formula  symmetry  case  functional  remark  result
clean AlAs(001)-c(4×4)β  -  reaction Si2H6(g) → SiH3* + SiH3* (dissociative adsorption) at the two atoms of one dimer (bare As and bare As), the dimer is the middle one of its block, 1.28 nm² cell  r2SCAN+rVV10  its k-points omit Γ, so the gap may be too wide  highest occupied level of the slab relative to the vacuum level before the reaction -5.33 eV; pre-reaction slab LUMO (vs. vacuum) -4.15 eV
the aqueous half-reaction [VOF2(H2O)3] + H⁺ + e⁻ ⇌ [VF2(OH)(H2O)3]  -  -  PBE0-D3(BJ)/SMD//B3LYP-D4 with no outer waters  the same calculation in ωB97M-V/SMD missed its lab check; the method's mean absolute error on like measurements is 0.38 V  standard potential E° vs. SHE 0.43 V
gallium zinc oxide (amorphous, 2 Ga per 1 Zn)  -  O atom (bonded to 1 Ga and 2 Zn at 1.81 to 1.95 Å), defect-free, quenched sample 5  r2SCAN  such values missed their lab check; a learned potential made the glass  oxygen-17 quadrupolar coupling C_Q 4.51 MHz; η$_{Q}$ 0.42
Cl_Si at the coincidence interface of tetragonal MoSi$_{2}$(110) with wurtzite AlN(000$\bar{1}$) terminated by N  -  most stable site, one solute atom per 0.71 nm², matched at 4:9 surface cells, rotated by 0.1°, AlN strained by -2.8% and -3.1%  r2SCAN  an idealized interface, with no sites tried inside the AlN  d$_{min}$(Cl-Mo) at the Cl solute 2.43 angstrom; d$_{min}$(Cl-N) at the Cl solute 2.54 angstrom; d$_{min}$(Cl-Si) at the Cl solute 2.81 angstrom; d$_{min}$(Cl-Al) at the Cl solute 3.10 angstrom; Bader charge of the Cl solute -0.60 e; chlorine solute atomic volume from Voronoi analysis 18.3 Å³
indium gallium oxide (amorphous, 3 In per 1 Ga)  -  O atom (neighbours Ga at 1.86 Å (which has 4 O), In at 2.23 Å (5 O), In at 2.26 Å (6 O), In at 2.59 Å (6 O); 2.4 Å from the defect) at an O vacancy (charge +2; the missing O was bonded to 3 In and 1 Ga; nearest metals In at 1.9 Å, In at 2.2 Å, Ga at 2.4 Å, In at 2.6 Å and In at 3.3 Å), 1 eV broadening, energy scale calibrated to ZnO's measured peak  LAK with a full core hole on r2SCAN geometries  such values missed their lab check; a learned potential made the glass  O K-edge XANES onset energy at σ = 0.25 Mb 531.75 eV; O K-edge XAS centroid (528–548 eV) 538.14 eV; E$_{peak}$ (O K-edge XAS, peak 1 of 3) 533.1 eV; position of the 2nd of 3 oxygen K-edge absorption peaks 539.1 eV; E$_{peak}$ (O K-edge absorption, peak 3 of 3) 542.4 eV
zircon-type ZrSiO$_{4}$  -  F in an interstitial position, in the growth that favours it most, with chemical potentials relative to the elements of -2.75 eV for F  r2SCAN with HSE06 band edges  a lower state may be missing; the guest may have taken a host atom's site; not checked against measurements  ΔE$_{f}$(q = +1) with the Fermi energy at the VBM 1.86 eV
Ge at the coincidence interface of Ru(0001) with β-Si$_{3}$N$_{4}$(0001)  -  one solute atom per 1.58 nm², matched at 25:3 surface cells, rotated by 30°, Si3N4 strained by 2.6% and 2.6%  PBEsol  not checked against measurements; an idealized interface, with no sites tried inside the Si3N4  lowest segregation energy, referenced to a substitutional site in bulk Ru (negative values favour segregation) -1.37 eV
Si  -  Al at a substitutional site adjacent to B at a substitutional site, net spin 0 μB at charge 0 and 1 μB at charge -1  HISS  from an extrapolated curve; such values missed their lab check  reorganisation energy λ for q = 0, starting at the q = -1 equilibrium geometry 0.24 eV; S$_{HR}$ in charge state 0, from the geometry of charge state -1 13
isolated Mo adatom on Al(111) whose top layer contains In at a fraction of 1/4  -  -  transition-state theory on r2SCAN+rVV10  not checked against measurements; the adatom is metastable, as it's lower once it enters or rearranges the surface; functionals disagree on its spin; the added element's arrangement is assumed; the prefactor is assumed, and may be tenfold off  site-to-site jump frequency per path along the easiest direction at 25 °C 3.3 s⁻¹; site-to-site jump frequency per path along the easiest direction at 100 °C 1200 s⁻¹; site-to-site jump frequency per path along the easiest direction at 250 °C 1.1e+06 s⁻¹; site-to-site jump frequency per path along the easiest direction at 400 °C 5.1e+07 s⁻¹
amorphous 5:1:6 indium-gallium-zinc oxide  -  H atom (neighbours Zn at 1.73 Å (which has 3 O), Zn at 1.74 Å (3 O), Zn at 1.95 Å (3 O); nearest O at 2.74 and 2.81 Å) at an O vacancy holding two H (charge 0; as two H on metals; the missing O was bonded to 4 Zn; nearest metals Zn at 1.9 Å, Zn at 1.9 Å, Zn at 1.9 Å, Zn at 2.2 Å and Ga at 3.5 Å)  r2SCAN  such values missed their lab check, which had only other elements; a learned potential made the glass  ²H C_Q -0.042 MHz; η$_{Q}$ 0.65
VSi$_{2}$  P6$_{2}$22  Br bound to the V vacancy, Br next to 4 V and 8 Si, one Si atom moved from its own site to a site of V, including the vacancy's formation, Br taken from HBr with release of H2, removed V referred to the pure element  RPBE on rescaled r2SCAN geometries  not checked against measurements  solution energy E$_{sol}$ excluding zero-point energy 7.59 eV; solution energy including r2SCAN zero-point energy 7.60 eV
galena (PbS)  Fm$\bar{3}$m  K in an interstitial position  r2SCAN+rVV10 with HSE06 band edges  a lower state may be missing; this method missed its lab check  highest stable charge q 1 e; lower limit of the stable charge states 0.00 e
hexagonal La$_{2}$O$_{3}$  P$\bar{3}$m1  Y replacing La adjacent to H in an interstitial position, in its lowest form at each charge  HSE06  not checked against measurements  change in defect formation energy at -1.5% volumetric strain under hydrostatic deformation, charge state +1, Fermi level at the VBM -8 meV; change in defect formation energy at +1.5% volumetric strain under hydrostatic deformation, charge state +1, Fermi level at the VBM 1 meV; ΔE$_{form}$ (+2% biaxial strain, (001) plane, q = +1, E$_{F}$ at VBM) 21 meV; formation enthalpy change of the defect in charge state +1 with uniaxial loading along [100] to -1% strain, preferred orientation, Fermi energy at the valence-band edge 10 meV; formation enthalpy change of the defect in charge state +1 with uniaxial loading along [100] to +1% strain, preferred orientation, Fermi energy at the valence-band edge -17 meV
Ge–Ge scission by HF in aqueous media (germanium modeled as the Ge(GeH$_{3}$)(OH)$_{2}$–GeH$_{3}$ cluster)  -  4 further explicit waters, etchant at 1 mol/L, associative path  ωB97M-V/C-PCM//B3LYP-D4  this method missed its lab check  Gibbs energy change ΔG for forming the prereaction complex from the separated reactants at 25 °C 16.9 kJ mol⁻¹; ΔG for forming the first intermediate, an adduct, from the separate reactants at 25 °C 50.1 kJ mol⁻¹; ΔG‡ of TS2 (Ge–Ge scission, 25 °C) measured from the separated reactants 135.4 kJ mol⁻¹; G(INT2) − G(separated reactants) at 25 °C (bond broken, new group on the center) 139.3 kJ mol⁻¹; ΔG(separated reactants → product complex) at 25 °C 7.0 kJ mol⁻¹
HfZrO$_{4}$  Pc  La replacing Hf adjacent to Mg replacing Hf, an ordered alloy, in its lowest form at each charge  DD-r2SCAN  the pair may not be bound; its two charges lie on unlike sites or axes; not checked against measurements  (-/3-) thermodynamic transition level above the valence band edge 2.04 eV; linear pressure coefficient of ε(-1/-3) − E$_{VBM}$ 13 meV/GPa; ∂(E$_{CBM}$ − ε(-1/-3))/∂P 1 meV/GPa
IrSi  Pnma  Br interstitial migration, at rest Br takes a site of Si and pushes that atom out, in the fastest direction, along [010], under 1 bar of Br2, as if the solution stayed dilute and no compound formed  r2SCAN+rVV10 + harmonic transition-state theory on rescaled r2SCAN geometries and vibrations  not checked against measurements; the lowest interstitial has a host atom off its site, which may take a high barrier to reach; the small cell strains the interstitial, raising its energy; the small cell strains the saddle, raising its energy  log₁₀ of the permeability Φ (atoms m⁻¹ s⁻¹) at 100 °C -81.4; log₁₀ of the permeability Φ (atoms m⁻¹ s⁻¹) at 400 °C -37.4; log₁₀ of the permeability Φ (atoms m⁻¹ s⁻¹) at 800 °C -16.9
aqueous cleavage of the Si-O bond of Si(CH3)2(OH)-OH (a cluster model of a low-k organosilicate) by OH⁻  -  3 further explicit waters, etchant at 1 mol/L, associative path  r2SCAN-D4/SMD//B3LYP-D4  this method missed its lab check  Gibbs free energy barrier at 25 °C (largest rise from the reactants or any preceding minimum) 65.1 kJ mol⁻¹; log₁₀(k$_{TST}$/s⁻¹) per bond (25 °C, [etchant] = 1 M) 1.4
amorphous 2:3:1 indium-gallium-zinc oxide  -  O atom (bonded to 2 Ga and 2 Zn; 3.03 Å from the defect) at an O vacancy holding two H (charge 0; as two H on metals; the missing O was bonded to 2 In and 2 Ga; nearest metals Ga at 2.2 Å, In at 2.3 Å, In at 2.4 Å, Ga at 2.5 Å and In at 3.4 Å)  r2SCAN  not checked against measurements; a learned potential made the glass; with the core hole its sign may differ  ΔE$_{B}$(O 1s, initial state) with respect to the pristine-film O average 0.57 eV; initial-state O 1s core-level shift (CLS) from the same atom's binding energy in the pristine structure -0.07 eV
Si_3≡Si• plus SH near the Si(001) interface with Al$_{2}$O$_{3}$  -  0.9 Å into the Si from interface 1, the upper (001) face of Si against Al2O3  HISS  one site in one model; shallow levels aren't counted; a lower structure may be missing; the passivant also bonds to other atoms  thermodynamically stable charge state across the entire band gap of Si 0.00 e
α-cristobalite SiO2(101) with 4.9 single silanols per nm²  -  band of the Si-O stretch of OH bonded to Hf and Si (one mode per cell) at the reacting site after the step O-HfCl3* + iPrOH → O-HfCl2(OiPr)* + HCl (earlier: HfCl4 binds at O-H and loses Cl as HCl), 1.6 nm² cell  rev-vdW-DF2  not checked against measurements; the product may have lower forms  IR band intensity per simulation cell (electric field along the surface normal) 47 km/mol
O vacancy plus S close to the interface between orthorhombic-phase Hf$_{0.5}$Zr$_{0.5}$O$_{2}$(100) and amorphous SiO$_{2}$  -  0.3 Å into the orthorhombic Hf0.5Zr0.5O2 from interface 1  r2SCAN  one site in one model; not checked against measurements  passivation reaction energy (negative if exothermic) exchanging atoms with orthorhombic S8 (Fermi level at mid-gap of orthorhombic Hf0.5Zr0.5O2) 0.69 eV; passivation reaction energy (negative if exothermic) from H2S, releasing H2 (Fermi level at mid-gap of orthorhombic Hf0.5Zr0.5O2) 0.97 eV
monoclinic ZrO$_{2}$  P2$_{1}$/c  Ge replacing Zr adjacent to Ta replacing Zr, charge 0, spin 1/2, about C1 symmetry, nucleus: Ge with 3 O at 1.84 to 1.86 Å, part of the defect and with the most spin  DD-PBE0 on HSE06 geometries  this charge is never the stable one; the isotropic part lacks core polarization  a$_{iso}$(⁷³Ge) -1049 MHz; anisotropic ⁷³Ge hyperfine coupling constant b (A∥ = a + 2b) -15.3 MHz
a single Ru adatom on Ta(110) with Mg in a quarter of its top layer  -  -  transition-state theory on RPBE  not checked against measurements; the adatom is metastable, as it's lower once it enters or rearranges the surface; the added element's arrangement is assumed; the prefactor is assumed, and may be tenfold off  rate per path of the adatom exchange mechanism with a surface-layer atom at 25 °C 0.00033 s⁻¹; rate per path of the adatom exchange mechanism with a surface-layer atom at 100 °C 0.77 s⁻¹; rate per path of the adatom exchange mechanism with a surface-layer atom at 250 °C 5800 s⁻¹; rate per path of the adatom exchange mechanism with a surface-layer atom at 400 °C 870000 s⁻¹
alpha-Al$_{2}$O$_{3}$  -  N replacing O adjacent to Si replacing Al, charge -2, atom: Al with 5 O at 1.77 to 2.13 Å and 1 N at 1.91 Å, 1.9 Å from the defect  PBEsol ΔSCF on r2SCAN geometries  such values missed their lab check, which had only other elements  binding-energy shift of the Al 2p photoemission peak from its position in the defect-free material -1.35 eV